Crystal & Case & Theory & Result \\
\hline
the third transition state in the aqueous oxidation of the Si-Sn bond of SiH2(OH)-SnH3 (a cluster model of SiGeSn) by H2O2 & 3 further explicit waters, etchant at 1 mol/L, multistep oxidation; at this point: Sn-O forms, Si-Sn breaks, O-O breaks and H transfer & B3LYP-D4/C-PCM & distance between the central Si and the leaving Sn 2.711 Å; magnitude of the imaginary vibrational frequency 272 cm-1 \\
first intermediate in the aqueous oxidation of the Si-Sn bond of SiF3-SnH3 (a cluster model of SiGeSn) by H2O2 & 3 further explicit waters, etchant at 1 mol/L, multistep oxidation; at this point: adduct & B3LYP-D4/C-PCM & distance between the central Si and the leaving Sn 2.606 Å; Si-O bond length (entering group) 1.797 Å; angle θ between the newly formed bond and the bond to the leaving group (LG) 85 ° \\